Calculated properties

Compound & Symmetry & Case & Method & Remark & Result \\
\hline
gaseous AgCl(PMe3) & - & name: chloro(trimethylphosphine)silver & PBE0-D3(BJ)//ωB97X-D3(BJ) & not checked against measurements & vertical ionisation energy (VIE) 8.86 eV; adiabatic IE 8.49 eV \\
layer of (001)-oriented m-HfO$_{2}$ with an amorphous SiO$_{2}$ underlayer & - & O atom (bonded to 2 Hf at 2.03 to 2.07 Å and 1 La at 2.27 Å; bonded to the added La; 2.0 Å into the monoclinic HfO2 from the interface) at an O vacancy with 2 La in place of 2 Hf beside it (charge -2; 1.0 Å into the monoclinic HfO2 from the interface) in a stack & HSE06 ΔSCF & atoms' shifts narrowly missed their lab check; one small model of the interface; includes a wider rearrangement of the stack & shift in the oxygen 1s binding energy from its average in the interior of the monoclinic HfO$_{2}$ in the structure without the defect -1.04 eV \\
regular Hf-O bond near the interface of orthorhombic Hf0.5Zr0.5O2(100) on amorphous SiO2 & - & 0.2 Å into the orthorhombic Hf0.5Zr0.5O2 from interface 1, total charge 0, reaction: Hf-O + H2 → Hf-H + H-O & r²SCAN & one path at one site in one model; not checked against measurements & initial-state energy relative to the isolated neutral site and gas-phase H$_{2}$ -0.06 eV; transition-state energy, E$_{TS}$, with the bare neutral site and H$_{2}$ in the gas phase as the energy zero 2.37 eV; final-state energy on the reaction path, measured from the unreacted neutral site and isolated H$_{2}$ 0.43 eV \\
Al- and F-doped o-Hf$_{0.5}$Zr$_{0.5}$O$_{2}$ (Pca2₁), Al on 3.12% of cation sites and F on 1.56% of anion sites & - & stress-free, one quasi-random Zr16Hf15AlO63F cell, uniform polarization reversal through the tetragonal structure & r2SCAN+rVV10 & - & average volume per cation in the transition-state structure 33.55 Å^3; calculated band gap (at the transition state) 4.74 eV \\
V_O in TiN(001)/m-HfO$_{2}$(010)/TiN(001) with 3.7 additional O/nm² & - & 4.3 Å from the electrode's outer plane at interface 1, in the monoclinic HfO2, at a site bonded to 4 Hf, 9.4×10¹³ per cm² & LAK & one site in one model; includes a wider rearrangement of the stack; only its sign was checked against measurements & electron injection barrier shift (positive = EWF increase) -0.22 eV \\
aqueous scission of the silicon–oxygen bond in Si(OSiH$_{3}$)(OH)$_{2}$-OH (a molecular model for SiO$_{2}$) by HF in the presence of H$_{3}$O⁺ & - & 3 further explicit waters, etchant at 1 mol/L, its parts already together, associative path & PBE0-D3(BJ)/SMD//B3LYP-D4 & this method missed its lab check & ΔG of the reactant complex vs. separated reactants (25 °C) 23.0 kJ mol⁻¹; Gibbs free energy of the first transition state (Si-F bond formation and 3 H transfers) relative to the separated reactants at 25 °C 67.8 kJ mol⁻¹; Gibbs energy of the addition intermediate at 25 °C measured from the isolated reactants 22.2 kJ mol⁻¹; ΔG of TS2 vs. separated reactants (Si–O cleavage, 25 °C) 31.9 kJ mol⁻¹; Gibbs free energy change from the separated reactants to the product complex at 25 °C -9.1 kJ mol⁻¹ \\
F_O defect in a-In-Zn-O (In/Zn = 5/1) & - & at an O site originally bonded to In at 2.10 Å, In at 2.11 Å, In at 2.15 Å & HSE06 & a learned potential made the glass; not checked against measurements; one site in one model; may include the glass's own relaxation; the ion has left its site, so it's more like an interstitial near a neutral vacancy; in a larger cell the conduction band may take its electrons & E$_{CBM}$ - E(+1/-1) -1.30 eV \\
cubic elemental rhodium & Fm$\bar{3}$m & oxygen interstitial at a coherent twin boundary (CTB) lying on (111) & r²SCAN & - & QTAIM charge of O at the energetically most favorable site in the fault -0.87 e; nearest-neighbor distance of O at the most stable fault site 1.912 angstrom; Q$_{Bader}$(O), far from the fault -0.87 e; O nearest-neighbour distance far from the fault plane 1.912 angstrom; ΔV$_{rel}$ at a site remote from the fault plane 11.8 Å^3 \\
the reaction BH3* + I* → BH2* + HI* on Mo(321) & - & - & rev-vdW-DF2 & not checked against measurements & ΔE$_{rxn}$ (species adsorbed separately) 1.83 eV \\
solid Ni(C8H16N3S2)2 (C8H16N3S2 has SMILES CCN(CC)C([S-])=NC(=S)N(C)C) & - & molecular crystal, space group P21/c, 2 formula units per primitive cell & PBE0-D4//rev-vdW-DF2 & the same calculation in rev-vdW-DF2 missed its lab check on differences between like compounds & ΔE$_{sub}$ (static, no vibrations) 201.5 kJ mol⁻¹; heat of sublimation at 298 K (approximated as static energy − 2RT) 196.5 kJ mol⁻¹; DFT-D4 dispersion term in the electronic sublimation energy 204.4 kJ mol⁻¹ \\
pristine W(100) & - & one impact of a neutral 15 eV He atom, incident along the normal, on a line that passes 1.18 Å from W at the top and 1.37 Å from W 1.5 Å below the top, slab at 0 K, depths below the host's highest atom, negative above it & r2SCAN molecular dynamics & one trajectory, not a mean & depth z of the projectile 0.5 fs into the simulation -3.27 angstrom; depth z of the projectile 2.9 fs into the simulation -2.62 angstrom; depth z of the projectile 5.3 fs into the simulation -1.97 angstrom; depth z of the projectile 7.8 fs into the simulation -1.32 angstrom; depth z of the projectile 10.4 fs into the simulation -0.68 angstrom; depth z of the projectile 13.4 fs into the simulation -0.10 angstrom \\
tetragonal (P42/nmc) phase of ZrO$_{2}$ doped with Gd on 12.5% of cation sites, with 3.12% of the O sites vacant for charge compensation & - & stress-free, one quasi-random Zr28Gd4O62 cell & r2SCAN+rVV10 & the cell is held, and may deform if free & average dynamical charge of Gd, Born (transverse) 4.06 e; average dynamical charge of Zr, Born (transverse) 5.39 e; average dynamical charge of O, Born (transverse) -2.70 e \\
intermediate in the gas-phase ligand-exchange reaction GaF$_{3}$ + BH$_{3}$ → GaHF$_{2}$ + BH$_{2}$F & - & singlet, with both the old and the new bonds & ωB97X-D3(BJ) & - & B–F separation for the bond created by the reaction 1.52 angstrom; bond order (Mayer) of the B–F bond formed on going from reactants to products 0.64 \\
N at the coincidence interface of Mo(110) with Ru(0001) & - & one solute atom per 1.05 nm², matched at 15:16 surface cells, rotated by 24.7°, Ru strained by 3% and 0.9% & r²SCAN & not checked against measurements; an idealized interface, with no sites tried inside the Ru & free-surface segregation energy from an interstitial site in bulk Mo (negative if bound) (solute on the Ru fracture surface) -2.05 eV \\
bare Mo(110) vs. AlN(0001) with every outermost Al atom capped, NH$_{2}$:NH$_{3}$ = 3:1 & - & initial uptake of MoO2Cl2 after the inhibitor butanal (100 Pa; a layer with a one-molecule gap in each cell wherever it stays), precursor at 10 Pa & transition-state theory on rev-vdW-DF2//r2SCAN+rVV10 (no better than guessing on published processes) & this method missed its lab check on sticking probabilities; first steps on ideal surfaces, not a film's selectivity; the limits are for a further step that takes 1 s or no time; this approach missed its lab check on selectivity; uptake on AlN is rough; uptake on Mo(110) is rough & lower estimate of log10 of the relative uptake rate, Mo(110) vs. AlN, at T = 250 °C 3.9; lower estimate of log10 of the relative uptake rate, Mo(110) vs. AlN, at T = 400 °C 4.3; lower estimate of log10 of the relative uptake rate, Mo(110) vs. AlN, at T = 550 °C 2.7; upper limit of log10(R_Mo(110)/R_AlN) for uptake at 250 °C 7.1; upper limit of log10(R_Mo(110)/R_AlN) for uptake at 400 °C 6.8; upper limit of log10(R_Mo(110)/R_AlN) for uptake at 550 °C 6.6 \\
InP(001)-(2×2):H, with the reaction site excluded from the H coverage & - & reaction CH3* → CH3(g) (desorption of a radical) at a surface P atom, one H on each dimer, a neighbouring P bears H, 1.39 nm² cell & rev-vdW-DF2//r2SCAN+rVV10 & not checked against measurements & energy of desorption 3.07 eV \\
InGaZnO$_{4}$ in the amorphous phase & - & O atom (bonded to 1 In and 2 Ga; 2.25 Å from the defect) at interstitial H (charge +1; as a hydroxyl; nearest metals Ga at 2.4 Å, Ga at 2.5 Å, Zn at 2.7 Å, Ga at 3.0 Å and Ga at 3.1 Å) & HSE06 on r2SCAN geometries & such values missed their lab check; a learned potential made the glass & ¹⁷O quadrupolar coupling constant C_Q 3.75 MHz \\
orthorhombic hafnium(IV) oxide & Pca2$_{1}$ & defect pair of a nitrogen-on-oxygen substitution and an oxygen vacancy, in its lowest form at each charge & DD-r2SCAN & not checked against measurements & ΔV$_{rel}$ (q = +1, E$_{F}$ = E$_{V}$) 1.4 Å^3; relaxation volume in charge state +1 with the Fermi level at the conduction band minimum 3.3 Å^3; linear strain dependence of the formation energy under in-plane biaxial tension on (001), defect charge +1, Fermi level pinned at the valence band edge 39 meV/%; ∂E$_{form}$/∂ε for [100] uniaxial loading with free lateral relaxation, tensile strain positive, charge +1, Fermi energy at the VBM 9 meV/% \\
isolated system of one neutral potassium atom and one neutral titanium atom & - & lowest electronic state found, positive if the Ti end is positive & scalar-relativistic r2SCAN & - & μ at 0.2 Å separation -1.92 D; μ at 0.25 Å separation -1.35 D; μ at 0.3 Å separation -1.69 D; μ at 0.35 Å separation -1.67 D; μ at 0.4 Å separation 1.26 D; μ at 0.45 Å separation 2.44 D \\
an extra Na atom in hydrogenated amorphous silicon carbonitride (SiCN:H) with 21% H & - & charge +1, mean over cells & DD-PBE0 on r2SCAN geometries & not checked against measurements; the glass is a bond-switching model; the guest binds to a flaw of the glass in some cells & E$_{m}$ (10 Å, from lowest-energy site) 1.69 eV \\
gas-phase dissociative ionization e⁻ + SnMe(NMe2)3 → SnMe(NMe2)2⁺ + NMe2 + 2 e⁻ & - & - & ωB97M-V//ωB97X-D3(BJ) & not checked against measurements & thermodynamic threshold (T = 0 K) 8.61 eV \\
an isolated pair of neutral Rh and Ta atoms & - & lowest electronic state found & scalar-relativistic r2SCAN & - & HOMO energy at 0.8 Å -4.54 eV; HOMO energy at 0.9 Å -4.53 eV; HOMO energy at 1 Å -4.40 eV; HOMO energy at 1.1 Å -4.27 eV; HOMO energy at 1.2 Å -3.87 eV; HOMO energy at 1.3 Å -3.63 eV \\
tetragonal Nb$_{4}$N$_{3}$ & I4/mmm & vacancy-assisted cobalt migration, on Nb's site, paired with a vacancy of Nb & r²SCAN & this method missed its lab check; a lower path may be missing & Q at fixed vacancy concentration 3.32 eV \\
polar orthorhombic (Pca21) HfO2 with La on 12.5% of the cation sites and Nb on 12.5% of the cation sites & - & stress-free, one quasi-random Hf24La4Nb4O64 cell, uniform polarization reversal with the polar and spacer layers swapping roles & HSE06 on r2SCAN+rVV10 geometries & - & calculated band gap (at the transition state) 4.68 eV \\